DFT results

DD-PBE0 on HSE06 geometries gives mercury on the germanium site (HgGe) in tetragonal GeO2 (charge +1, spin 1/2, about D2h symmetry, nucleus: Ge with 6 O at 1.86 to 1.94 Å, 3.49 Å from the atom with the most spin, mean of 4 alike) (remark: the isotropic part lacks core polarization) an isotropic ⁷³Ge hyperfine constant of 0.56 MHz and a ⁷³Ge axial hyperfine parameter b (defined by A∥ = a + 2b) of -0.06 MHz.
PBEsol on HSE06 geometries predicts that interstitial vanadium (V, which isn't a vacancy) in diamond-cubic Ge [Fd-3m] (at the measured lattice, charge +1, spin 2, about Td symmetry, nucleus: Ge with 4 Ge at 2.45 Å, 4.71 Å from the atom with the most spin, mean of 12 alike) (remark: not a gapped ground state in this method; the isotropic part lacks core polarization) has an isotropic ⁷³Ge hyperfine constant of -2.47 MHz and a ⁷³Ge axial hyperfine parameter b (defined by A∥ = a + 2b) of 0.05 MHz.